DFT results

At the r2SCAN level, δ-ZrH2 (Fm-3m) (r2SCAN structure) (remark: the lattice has imaginary phonons at 295 K in one or more functionals) shows a specific Sharvin conductance, (001) plane of 0.536 ×10¹⁵ S/m², a specific Sharvin conductance, (110) plane of 0.557 ×10¹⁵ S/m² and a specific Sharvin conductance, (111) plane of 0.568 ×10¹⁵ S/m².

At the TASK on r2SCAN geometries level, P-4m2 Si3Ge with 6.25% of the Ge atoms replaced by P (7.5×10²⁰ cm⁻³) (ordered alloy, periodic array of neutral dopants, at the undoped r2SCAN lattice, no spin-orbit coupling) (remark: not checked against measurements) shows a band velocity at the Fermi surface normalized to the undoped band's (corrected for the dopant array's band folding) of 0.98, a Bloch character of the unfolded band at the Fermi energy of 96 %, a P contribution to the band at the Fermi level of 3.8 % and a contribution of the replaced host atom to the band at the Fermi surface before doping of 1.6 %.

At the optB88-vdW//rev-vdW-DF2 level, the surface reaction CHCHCHO(ads) + O(ads) → CCHCHO(ads) + OH(ads) on Cu(111) (remark: not checked against measurements) shows a ΔE_rxn (species adsorbed separately) of -0.19 eV.

According to LAK on r2SCAN geometries, a Ga atom (neighbours O at 1.80, 1.85, 1.87 and 1.99 Å; nearest metal Zn at 2.86 Å; 2.53 Å from the defect) at an O vacancy (charge +2; the missing O was bonded to 1 In, 1 Ga and 1 Zn; nearest metals In at 1.8 Å, Zn at 2.1 Å, Ga at 2.5 Å, Zn at 2.8 Å and Zn at 3.1 Å) in a-InGaZnO4 at a low density of 5.24 g/cm³ (remark: such values missed their lab check; a learned potential made the glass; includes a lasting rearrangement of the glass) has a ⁷¹Ga quadrupolar coupling constant C_Q of 33.8 MHz and an asymmetry ηQ of the quadrupole coupling tensor of 0.60.

According to r2SCAN+rVV10, a C atom (bonded to 2 H and 2 C; 1.9 Å above the adsorbate-free surface's top heavy atom) of intact adsorbed 3-hexyne on Mo(110)-(2×1)-O (θ = 1/2, 3-fold hollow sites) (coverage 0.89 per nm²) (remark: a bond of the surface opens) has a C–H bond length of 1.09 Å, a C-C bond length (min) of 1.52 Å and a longest C-C bond distance of 1.53 Å.

At the r2SCAN+rVV10 level, tricarbonyl(trimethylenemethane)ruthenium adsorbed on a full inhibitor layer of benzotriazole (bound by benzotriazole → C6H4N3* + ½ H2; 5.0 per nm²) on pristine TiN(100) (1.78 nm² cell) (remark: not checked against measurements) shows an adsorption energy of the intact molecule, negative when bound of -0.40 eV.

At the r2SCAN+rVV10 level, the coincidence interface of NiAl(110) with Si-terminated 3C-SiC(111) (matched at 10:14 surface cells, rotated by 10.9°, SiC strained by 1.4% and -0.6%) (remark: the same calculation in r2SCAN missed its lab check; an idealized interface; its electronic or magnetic state is unsure) shows a work of adhesion of 3.48 J/m^2 and a separation energy of the interface, with interfacial atoms staying on their original sides of 3.48 J/m^2.

At the r2SCAN+rVV10 level, acetic acid adsorbed on Si(110), with one H on each top Si atom (coverage 0.80 per nm², intact) (remark: at best metastable, as a reacted form is lower in r2SCAN+rVV10) shows a shortest intermolecular-type (nonbonded) H···H distance, adsorbed species to surface of 2.05 Å, a largest change in d(C–H) from the free to the adsorbed molecule of 0.006 Å, a largest change in d(C–O) from the free to the adsorbed molecule of -0.003 Å and a largest change in d(O–H) from the free to the adsorbed molecule of 0.003 Å.